Within r²SCAN+rVV10, Mn₂Ba₃O₅ (space group Immm, No. 71) (remark: not the ground state) is found to have a cell volume per atom of 16.2 Å^3/atom. Within LDA, Al₂GaAsN₂ (space group P3m1, No. 156) is found to have a mean density of states in a window of roughly ±0.4 eV centred on E_F of 0.127 states/eV per atom. Within HISS, Zn₃CuMgO₅ (space group Imm2, No. 44) is found to have a largest atomic spin magnetic moment of 0.842 μ_B. GaAl4SbAs4 (space group Imm2) (at 6 GPa) was studied in GFN1-xTB (tight binding), where its cell volume per atom equals 21.2 Å^3/atom. Ba₂TeCl₂ (space group P3̄m1, No. 164) was studied in WC, where its formation energy equals -2.28 eV atom⁻¹. Within PBEsol, ordered Ge₀.₅Si₄.₅C (space group Pmm2, No. 25) (+2.4% uniaxial strain along [100], other dimensions held) is found to have a min. optical phonon freq. at Γ (imag. as negative) of 80.70 cm-1. Within PET-MAD-S 1.6 (machine-learned potential), GaAlIn₂N₃Sb (space group Cm, No. 8) (on the lattice of In2AlGaN3As) (remark: without LO-TO splitting) is found to have a highest phonon wavenumber at q = 0 (without LO–TO splitting) of 683 cm-1. Ag₂InSb (space group Pmmm, No. 47) was studied in PBEsol, where its mean density of states in a window of roughly ±0.2 eV centred on E_F equals 0.355 states/eV per atom. CuInAl3GaSe8 (space group R3m) was studied in SevenNet-0 (machine-learned potential), where its cell volume per atom equals 22.6 Å^3/atom. CuCdLa₂ (space group Amm2, No. 38) was studied in HSE06, where its formation energy equals -0.19 eV atom⁻¹. Cu₃Te₂ (space group P3̄m1, No. 164) was studied in r²SCAN+D4, where its formation energy equals 0.01 eV atom⁻¹. Within GAM, ordered Sn₀.₁₂₅Ge₀.₇₅Si₀.₁₂₅ (space group R3m, No. 160) is found to have a formation energy of 0.05 eV atom⁻¹.